Calculated properties

- polar o-Hf0.5Zr0.5O2 with 3.12% of the cations replaced by Mg and 1.56% of the O sites left vacant as compensation, film orientation (111), biaxial strain 0%, one Zr16Hf15MgO63 SQS, switching path: uniform, via tetragonal: r2SCAN (remark: the same calculation in r2SCAN+rVV10 missed its lab check; real films switch at far lower fields) Ec,int from the path's maximum slope, forward direction 11.7 MV/cm, ideal coercive field from the steepest point of the switching energy profile, backward 11.0 MV/cm
- polar o-Hf0.5Zr0.5O2 with 18.8% of the cations replaced by Ti, zero external stress, single Hf13Zr13Ti6O64 SQS cell, concerted ferroelectric switching via tetragonal geometry: r2SCAN (remark: the same calculation in r2SCAN+rVV10 missed its lab check; the tetragonal structure is distorted; real films switch at far lower fields) Ec,int from the path's maximum slope, forward direction 17.8 MV/cm, ideal coercive field from the steepest point of the switching energy profile, backward 16.0 MV/cm
- polar orthorhombic (Pca21) HfO2 with Ba on 3.12% of the cation sites and compensating vacancies on 1.56% of the O sites, (001) film at -2% biaxial strain, one quasi-random Hf31BaO63 cell, uniform polarization reversal through the tetragonal structure: r2SCAN (remark: the same calculation in r2SCAN+rVV10 missed its lab check; the tetragonal structure is distorted; real films switch at far lower fields) Ec,int from the path's maximum slope, forward direction 23.7 MV/cm, ideal coercive field from the steepest point of the switching energy profile, backward 11.0 MV/cm
- polar orthorhombic (Pca21) ZrO2 with Y on 12.5% of the cation sites and Nb on 12.5% of the cation sites, stress-free, one quasi-random Zr24Y4Nb4O64 cell, uniform polarization reversal through the tetragonal structure: LDA (remark: the same calculation in r2SCAN+rVV10 missed its lab check; real films switch at far lower fields) Ec,int from the path's maximum slope, forward direction 8.9 MV/cm, ideal coercive field from the steepest point of the switching energy profile, backward 8.5 MV/cm
- polar o-ZrO2 with 6.25% of the cations replaced by Sc and 1.56% of the O sites left vacant as compensation, biaxially strained (0%) (001) film, single Zr30Sc2O63 SQS, coherent polarization reversal, O-crossing path through Pbcm (cation planes traversed): LDA (remark: the same calculation in r2SCAN+rVV10 missed its lab check; real films switch at far lower fields) Ec,int from the path's maximum slope, forward direction 15.9 MV/cm, ideal coercive field from the steepest point of the switching energy profile, backward 15.5 MV/cm
- cation-codoped polar orthorhombic Hf0.5Zr0.5O2 containing La (12.5% of cation sites) and Nb (12.5% of cation sites), all stresses relaxed to zero, one SQS model Hf12Zr12La4Nb4O64, homogeneous (not domain-wall) switching with polar and spacer layers swapped: LDA (remark: the same calculation in r2SCAN+rVV10 missed its lab check; real films switch at far lower fields) Ec,int from the path's maximum slope, forward direction 6.8 MV/cm, ideal coercive field from the steepest point of the switching energy profile, backward 10.4 MV/cm
- polar orthorhombic (Pca21) HfO2 with Si on 3.12% of the cation sites, stress-free, one quasi-random Hf31SiO64 cell, uniform polarization reversal with the polar and spacer layers swapping roles: r2SCAN+rVV10 (remark: this method missed its lab check; another path to the same state is lower; real films switch at far lower fields) Ec,int from the path's maximum slope, forward direction 13.4 MV/cm, ideal coercive field from the steepest point of the switching energy profile, backward 13.4 MV/cm
- ZrO2 in space group Pca2₁ (No. 29), (001)-oriented film under +1% epitaxial (biaxial) strain, coherent polarization switching through the tetragonal phase: r2SCAN+rVV10 (remark: this method missed its lab check; real films switch at far lower fields) Ec,int from the path's maximum slope, forward direction 10.5 MV/cm, ideal coercive field from the steepest point of the switching energy profile, backward 10.5 MV/cm
- polar o-Hf0.5Zr0.5O2 with 6.25% of the cations replaced by Sr and 3.12% of the O sites left vacant as compensation, stress-free, single Hf15Zr15Sr2O62 special quasirandom structure, collective polarization reversal through the Pbcm intermediate with oxygen crossing the cation planes: PBEsol (remark: the same calculation in r2SCAN+rVV10 missed its lab check; real films switch at far lower fields) Ec,int from the path's maximum slope, forward direction 17.2 MV/cm, ideal coercive field from the steepest point of the switching energy profile, backward 17.5 MV/cm
- AlN (wurtzite, P6_3mc), ε = 0% (biaxial), (0001) film, collective wurtzite-to-wurtzite inversion via the layered-hexagonal geometry: r2SCAN+rVV10 (remark: this method missed its lab check; real films switch at far lower fields) Ec,int from the path's maximum slope, forward direction 40.3 MV/cm, ideal coercive field from the steepest point of the switching energy profile, backward 40.0 MV/cm
- wurtzite GaN:Sc with 33.3% cation substitution and Sc columns running along the c axis, stress-free conditions, Ga32Sc16N48 computational cell, concerted polarization reversal of the whole cell via the layered hexagonal geometry: r2SCAN (remark: the same calculation in r2SCAN+rVV10 missed its lab check; real films switch at far lower fields) Ec,int from the path's maximum slope, forward direction 24.8 MV/cm, ideal coercive field from the steepest point of the switching energy profile, backward 24.8 MV/cm
- polar orthorhombic (Pca21) ZrO2 with Ce on 6.25% of the cation sites, (111) film at 0% biaxial strain, one quasi-random Zr30Ce2O64 cell, uniform polarization reversal with the polar and spacer layers swapping roles: r2SCAN (remark: the same calculation in r2SCAN+rVV10 missed its lab check; real films switch at far lower fields) Ec,int from the path's maximum slope, forward direction 8.3 MV/cm, ideal coercive field from the steepest point of the switching energy profile, backward 8.3 MV/cm
- wurtzite-structure GaN with 50% of its cation sites occupied by Y, cell relaxed to zero stress, single Ga24Y24N48 SQS, all units switched together via the layered hexagonal phase: PBEsol (remark: the same calculation in r2SCAN+rVV10 missed its lab check; real films switch at far lower fields) Ec,int from the path's maximum slope, forward direction 12.8 MV/cm, ideal coercive field from the steepest point of the switching energy profile, backward 12.7 MV/cm
- polar o-ZrO2 with 3.12% of the cations replaced by Ca and 1.56% of the O sites left vacant as compensation, film orientation (001), biaxial strain -1%, one Zr31CaO63 SQS, switching path: uniform, via tetragonal: r2SCAN (remark: the same calculation in r2SCAN+rVV10 missed its lab check; real films switch at far lower fields) Ec,int from the path's maximum slope, forward direction 8.1 MV/cm, ideal coercive field from the steepest point of the switching energy profile, backward 5.8 MV/cm
- wurtzite AlN with Y on 16.7% of the cation sites, (0001) film at +2% biaxial strain, one quasi-random Al40Y8N48 cell, uniform polarization reversal through the layered hexagonal structure: r2SCAN (remark: the same calculation in r2SCAN+rVV10 missed its lab check; real films switch at far lower fields) Ec,int from the path's maximum slope, forward direction 26.0 MV/cm, ideal coercive field from the steepest point of the switching energy profile, backward 25.8 MV/cm
- wurtzite-structure GaN with 8.33% of its cation sites occupied by In, cell relaxed to zero stress, single Ga44In4N48 SQS, all units switched together via the layered hexagonal phase: LDA (remark: the same calculation in r2SCAN+rVV10 missed its lab check; real films switch at far lower fields) Ec,int from the path's maximum slope, forward direction 39.9 MV/cm, ideal coercive field from the steepest point of the switching energy profile, backward 39.9 MV/cm